{"compound": "H2O(ads) → OH(ads) + H(ads) on HfSi(210) (Si termination, b < c < a setting)", "method": "RPBE//rev-vdW-DF2", "activation barrier relative to the adsorbed reactant [eV]": 0.61, "ETS − E(gas-phase reactant) [eV]": 0.02}
{"compound": "polar o-phase (Pca21) HfO2 (111) film with 6 layers of metal ions and vacuum on both sides", "system": "polar axis along c, 1×2 supercell (90 Å²) with 2 OH⁻ adsorbed on the positive surface and 2 H⁺ on the negative surface, 2 Y substituting for Hf and 1 oxygen vacancy, dopants in the outermost cation layer of the negative polar surface", "method": "LDA on r2SCAN+rVV10 geometries", "remark": "not checked against measurements; sensitive to the arrangement of H", "change in E_vac(positive polar face) − E_vac(negative polar face) due to doping [eV]": 0.45}
{"compound": "wurtzite AlN", "space_group": "P63mc", "system": "Y on Al's site next to Zn on Al's site, charge -1, atom: Zn with 4 N at 2.01 to 2.02 Å, part of the defect", "method": "HSE06 ΔSCF on r2SCAN geometries", "remark": "such values missed their lab check, which had only other elements", "Zn 2p core-level binding energy shift relative to substitutional Zn on the Al site in charge state -1 [eV]": 0.08}
{"compound": "β-Si3N4", "system": "Si(N)-B(Si), charge +1, spin 1/2, on the N site with 3 Si at a mean 1.73 Å, about C1 symmetry, nucleus: N with 1 B at 1.55 Å and 2 Si at 1.74 to 1.75 Å, 2.54 Å from the atom with the most spin", "method": "r2SCAN on HSE06 geometries", "remark": "in a test radical the isotropic part was over 25% off the all-electron value", "isotropic ¹⁴N hfcc [MHz]": 25.6, "¹⁴N dipolar HFCC A_dip (A∥ = A_iso + 2A_dip) [MHz]": 6.42}
{"compound": "α-Al2O3", "system": "Zr(Al)-Mg(Al), charge -1, spin 1/2, about C1 symmetry, nucleus: Al with 6 O at 1.84 to 2.01 Å, 3.52 Å from the atom with the most spin", "method": "PBEsol on HSE06 geometries", "e²qQ/h of ²⁷Al [MHz]": -5.70, "Voronoi spin population of the atom [electrons]": 0.005}
{"compound": "[Ga(C10H8N2)(H2O)4]³⁺ complex in water", "system": "octahedral, singlet, ligand bound by 2 ring N; ligand, in any protonation state: 2,2′-bipyridine", "method": "B3LYP-D4/C-PCM with 12 explicit outer waters", "average Ga–N(ring) bond length [Å]": 2.067, "average Ga–O distance to the coordinated water molecules [Å]": 1.994, "total number of HBs donated to the outer solvating waters": 8, "number of H-bonds accepted from outer-shell waters": 0.00}
{"compound": "the reaction SiH3Cl* → SiH2Cl* + H* on Co/Si-terminated CoSi(100) precovered with 1.3 iPr-amd per nm²", "system": "1.56 nm² cell, iPr-amd: N,N'-diisopropylacetamidinate", "method": "harmonic transition-state theory on r2SCAN+rVV10//rev-vdW-DF2", "remark": "the same calculation in rev-vdW-DF2 missed its lab check on clean surfaces' barriers; it may split as it lands; the slab's lower magnetic state isn't used", "log10 of the rate constant of the forward reaction in s⁻¹ at 200 °C": 10.4, "log10 of the rate constant of the forward reaction in s⁻¹ at 300 °C": 10.9, "log10 of the rate constant of the forward reaction in s⁻¹ at 400 °C": 11.3}
{"compound": "BaF2 (111)", "system": "reaction Ba(C2H5)2* → Ba vacancy + Ba(C2H5)2(g) at a top Ba atom (originally bonded to 7 F), simulation cell with a 1.48 nm² cross-section parallel to the surface", "method": "ωB97M-V//r2SCAN+rVV10", "remark": "not checked against measurements", "E_des of the etch product [eV]": 5.67}
{"compound": "clean β-Ga2O3(010) slab", "system": "ordered monolayer of the sulfonic acid C4H10O3S (R-SO3H → RSO3* + H*, R = butyl, H* on a surface anion), 4.37 molecules per square nanometre, with 3 in the computational cell", "method": "rev-vdW-DF2", "remark": "this kind of calculation missed its lab check; such tilts were far too large", "mean θ_tilt (tail axis to surface normal) [deg]": 30.3}
{"compound": "Ga-doped Σ5 (210)[001] symmetric tilt grain boundary of bcc Mo", "system": "solute on the Mo site 2.4 Å away from the interface plane, boundary area of 0.89 nm² per solute atom", "method": "r²SCAN", "remark": "this method missed its lab check", "solute segregation energy, referenced to a substitutional site in bulk Mo (negative values favour segregation) [eV]": -0.34}
{"compound": "amorphous gallium-zinc oxide (5:1 Ga:Zn)", "system": "O atom (bonded to 2 Ga and 1 Zn; 3.22 Å from the defect) at an O vacancy (charge 0; the missing O was bonded to 3 Ga; nearest metals Ga at 1.5 Å, Ga at 1.5 Å, Ga at 2.0 Å, Ga at 3.2 Å and Zn at 3.3 Å)", "method": "r²SCAN", "remark": "such values missed their lab check; a learned potential made the glass", "nuclear quadrupole coupling constant C_Q of ¹⁷O [MHz]": -4.91, "asymmetry ηQ of the quadrupole coupling tensor": 0.79}
{"compound": "Ta monomer at a close-packed step on Rh(100)", "method": "GGA-PBEsol", "d(Rh)_min at the bottom of the step [Å]": 2.44, "qB at the foot of the step [e]": 1.18, "size of the Hirshfeld local spin moment at the step foot [Bohr magnetons]": 0.00}
{"compound": "cubic YSn3", "method": "r2SCAN + SOC + Boltzmann transport", "remark": "the same calculation in r2SCAN missed its lab check; the phonons aren't converged", "intrinsic (phonon-limited) resistivity ρ at 295 K [micro-ohm cm]": 33.7, "intrinsic (phonon-limited) resistivity ρ at 373 K [micro-ohm cm]": 41.9}
{"compound": "gaseous CrO(SiH2ClO)Cl3", "method": "ωB97X-D3(BJ)", "net dipole moment [D]": 3.18}
{"compound": "amorphous indium-zinc oxide (5:1 In:Zn)", "system": "O atom (bonded to 3 In and 1 Zn; 3.60 Å from the defect) at an O vacancy (charge 0; the missing O was bonded to 1 In and 2 Zn; nearest metals Zn at 1.6 Å, Zn at 1.6 Å, In at 1.8 Å, In at 3.1 Å and In at 3.6 Å)", "method": "LAK on r2SCAN geometries", "remark": "such values missed their lab check; a learned potential made the glass", "nuclear quadrupole coupling constant C_Q of ¹⁷O [MHz]": 2.18}
{"compound": "HfZrO4", "space_group": "Pc, #7", "system": "v(O)-Ga(Hf), polar orthorhombic phase, Hf and Zr in alternate (001) planes, charge 0, spin 1/2, on the O site with 2 Hf and 1 Zr at a mean 2.11 Å, about C1 symmetry, nucleus: Ga with 5 O at 1.99 to 2.27 Å, part of the defect and with the most spin", "method": "DD-PBE0 on HSE06 geometries", "remark": "this charge is never the stable one; the isotropic part lacks core polarization", "isotropic hyperfine parameter a(⁶⁹Ga) [MHz]": 3317, "dipolar hyperfine coupling T(⁶⁹Ga) (A∥ = A_iso + 2T) [MHz]": 47.1}
{"compound": "CH2CO* → CH2C* + O* on Ir(100)", "method": "r2SCAN+rVV10//rev-vdW-DF2", "remark": "not checked against measurements", "ΔEr (each adsorbed species calculated separately) [eV]": 0.18}
{"compound": "Mg_2 on clean TiC(100)", "system": "lowest-energy flat-lying configuration", "method": "r2SCAN+rVV10", "minimum Mg-Mg interatomic distance in the cluster [Å]": 2.81, "shortest bond length to surface C [Å]": 2.13, "total Hirshfeld spin moment of the cluster [Bohr magnetons]": 0.0, "cluster adhesion energy referenced to the unrelaxed gas-phase cluster in its supported shape (positive means bound) [eV]": 2.99}
{"compound": "monoclinic ZrO2", "space_group": "P21/c, #14", "system": "F(O)-Cl(O), charge -1, spin 1/2, on the O site with 3 Zr at a mean 2.09 Å and the O site with 3 Zr at a mean 2.09 Å, about C1 symmetry, nucleus: Cl with 4 Zr at 2.41 to 3.04 Å, 1 F at 2.64 Å and 3 O at 2.64 to 2.76 Å, part of the defect, 2.49 Å from the atom with the most spin", "method": "DD-PBE0 on HSE06 geometries", "remark": "this charge is never the stable one", "³⁵Cl quadrupole coupling constant [MHz]": 8.22, "Voronoi spin population of the atom [electrons]": 0.013}
{"compound": "a-InGaZnO4 at a low density of 5.24 g/cm³", "system": "O atom (bonded to 2 Ga and 1 Zn; to 1 In, 2 Ga and 1 Zn without the defect; 3.11 Å from the defect) at an O vacancy with one H 4.2 Å away (charge -1; as H on metal; the missing O was bonded to 2 In and 1 Zn; the metals nearest to the vacant site are In at 1.6 Å, In at 1.8 Å, Zn at 2.2 Å, Zn at 2.6 Å and In at 3.4 Å)", "method": "r²SCAN", "remark": "not checked against measurements; a learned potential made the glass; metals trap two of the electrons, and in HSE06 such forms are almost never as stable as charge +1; without the cell's charged background, about 0.2 eV higher per unit of positive charge; with the core hole its sign may differ", "initial-state contribution to the O 1s binding energy shift from the average over O atoms in the defect-free film [eV]": -0.06, "initial-state oxygen 1s core-electron binding energy minus that of the same atom without the defect [eV]": 0.14}
{"compound": "wurtzite GaN", "space_group": "P63mc, #186", "system": "In(Ga)-Cd(Ga), charge +1, spin 1, about C1 symmetry, nucleus: N with 3 Ga at 1.93 to 1.95 Å and 1 Cd at 2.20 Å, 3.54 Å from the atom with the most spin", "method": "PBEsol on HSE06 geometries", "isotropic ¹⁴N hfcc [MHz]": 2.71, "¹⁴N dipolar HFCC A_dip (A∥ = A_iso + 2A_dip) [MHz]": 3.89, "¹⁴N quadrupole coupling constant e²qQ/h [MHz]": 0.53, "Voronoi spin population of the atom [electrons]": 0.202}
{"compound": "dissociation of adsorbed SiCl3N(C(CH3)(NCH(CH3)2))(CH(CH3)2) into adsorbed iPr-amd and adsorbed SiCl3 on the Ni/Si-terminated NiSi(010) surface (axes b < a < c)", "system": "iPr-amd: N,N'-diisopropylacetamidinate", "method": "optB88-vdW//rev-vdW-DF2", "remark": "the same calculation in rev-vdW-DF2 missed its lab check; the path may rise further; only an estimate, as no saddle converged", "ETS − E(gas-phase reactant) [eV]": -0.43}
{"compound": "Ni5Al3", "space_group": "Cmmm", "system": "rearranged defect that began as N on Al's site, begun on the 4j Al site, with the a axis shorter than b", "method": "r²SCAN", "remark": "not checked against measurements; a host atom left its site as it relaxed", "relative formation energy of N (most stable site = 0) under extreme Ni-rich conditions, at which a native defect forms at no energy cost [eV]": 0.84, "relative formation energy of N (most stable site = 0) under extreme Al-rich conditions, at which a native defect forms at no energy cost [eV]": 1.40, "formation energy above that of the most favorable N site, for chemical potentials at the middle of their allowed range [eV]": 1.12}
{"compound": "amorphous In-Ga-Zn oxide (In:Ga:Zn = 2:3:1)", "system": "Ga atom (bonded to 4 O; 2.99 Å from the defect) at an O vacancy holding one H (charge -1; as H on metal; the missing O was bonded to 3 In; nearest metals In at 1.8 Å, In at 2.3 Å, In at 2.5 Å, Zn at 2.9 Å and Ga at 3.0 Å)", "method": "LAK on r2SCAN geometries", "remark": "such values missed their lab check; a learned potential made the glass; metals trap two of the electrons, and in HSE06 such forms are almost never as stable as charge +1", "C_Q (e²qQ/h) of ⁷¹Ga [MHz]": 17.7}